Calculated properties

(31-2) BaBi2O4 surface [C2/c, No. 15] by r²SCAN => surface energy 0.25 J/m²
Hf5Zr2N2 [C2/m, No. 12] by r²SCAN => volume 18.2 Å³ per atom
Li3Zn2SbO6 [C2/m, No. 12] by r²SCAN => volume 9.6 Å³ per atom
(100) Sc2Nb3Si3 surface [Cmcm, No. 63] by r²SCAN => surface energy 2.27 J/m²
La3SbN2 [P-3m1, No. 164] by r²SCAN => formation energy -1.36 eV per atom
Ag2HgGeTe2S2 [C2], (100) surface by r²SCAN => surface energy 0.22 J/m²
(112) LiNi2Ga surface [I4/mmm, No. 139], no spin by r²SCAN => surface energy 1.43 J/m²
Na2GaBO4 [I-4, No. 82], no spin by r²SCAN => formation energy -2.20 eV per atom